HISS gives ordered Sn2CdTe1.5S1.5 (space group Amm2, no. 38) (remark: doubtful: the cell and its end members may not have kept one structure) an energy of mixing from Sn2CdS3 and Sn2CdTe3 in the I4/mmm structure of 70.58 meV/atom.
r2SCAN gives Hf1 Pd2 Sr1 (space group P4/mmm, no. 123) a lattice constant a of 3.405 Å and a lattice constant c of 7.473 Å.
r2SCAN gives C1 Ge2 Si2 (space group Imm2, no. 44) a lattice constant a of 3.609 Å, a lattice constant b of 3.628 Å and a lattice constant c of 25.92 Å.
PET-OMat-S (machine-learned potential) predicts that Nb1 Ni17 (space group P-6m2, no. 187) (pair in the far arrangement) has an interaction energy of the pair (negative for attraction) of -0.237 eV.